DFT results

crystal	symmetry	case	theory	remark	defect formation energy [eV]
Cu2Al5	R-3m	neutral Al vacancy (next to 9 Al and 3 Cu), 49-atom cell, Al-rich	DFT (PBEsol)	-	0.96
Ba<sub>2</sub>MgAl<sub>3</sub>Ge<sub>4</sub>	P-4m2, #115	neutral missing Ge atom (site 3 of 3), 30-atom supercell, referenced to the pure elements	r2SCAN meta-GGA	-	2.29
BaSrGa4O8	P-31m	neutral Ba interstitial, 42-atom cell, from the pure elements	r2SCAN meta-GGA	-	3.26
TaNbW<sub>2</sub>C<sub>3</sub>	R3m, #160	neutral missing Ta atom, 28-atom supercell, referenced to the pure elements	DFT (PBEsol)	-	3.13
Nb<sub>3</sub>WV<sub>2</sub>C<sub>6</sub>	Pm, #6	neutral missing Nb atom (site 1 of 3), 24-atom supercell, referenced to the pure elements	HSE06 hybrid DFT	doubtful: it includes the strain energy of another functional's geometry	4.79
Ag<sub>7</sub>Al	P-1, #2	neutral missing Ag atom (site 4 of 4), 24-atom simulation cell, Ag-rich chemical potentials	r2SCAN+rVV10	-	0.88
BaFeS<sub>2</sub>O<sub>8</sub>	P-3, #147	neutral missing O atom (3-fold site), 36-atom supercell, referenced to the pure elements	vdW-DF-cx	doubtful: it includes the strain energy of another functional's geometry	2.71
SnSTe	R3m	neutral Sn-on-Te antisite (3-fold site), 24-atom cell, from the pure elements	r2SCAN meta-GGA	-	0.28
Sn<sub>2</sub>SSe<sub>3</sub>	Pmn2<sub>1</sub>, #31	neutral missing Sn atom (next to 2 S and 4 Se), 24-atom supercell, referenced to the pure elements	vdW-DF2	-	1.90
CdSnO2	Pmm2	neutral Cd vacancy (site 1 of 2), 24-atom cell, from the pure elements	vdW-DF	doubtful: a label or description may not fit the structure that was computed	3.02
Sb<sub>6</sub>SeTe<sub>8</sub>	-	neutral missing Te atom (site 2 of 4) in a sheet, 30-atom supercell, referenced to the pure elements	DFT (PBEsol)	-	1.19
Nb<sub>2</sub>VWC<sub>3</sub>	R3m, #160	neutral missing vanadium atom, 28-atom supercell, referenced to the pure elements	SevenNet-0 (machine-learned potential)	-	3.23